DFT results

Crystal & Space group & Case & Functional & Share of the mode's kinetic energy (on an N 1.75 Å from the defect's B) & Share of the mode's kinetic energy (on an N 1.65 Å from the defect's B) & Share of the mode's kinetic energy (on an N 1.64 Å from the defect's B) & Share of the mode's kinetic energy (on the defect's B) & Share of the mode's kinetic energy (on a nearby Sc) & Share of the mode's kinetic energy (on an N 1.61 Å from the defect's B) \\
\hline
wurtzite GaN & P63mc & B on Ga's site next to Sc on Ga's site, charge 0, Cs symmetry, local vibrational mode: the 3rd highest of 6, mostly of atoms other than the defect's B, in a phonon gap & r2SCAN meta-GGA & 0.41 & 0.15 & 0.15 & 0.07 & 0.03 & 0.02 \\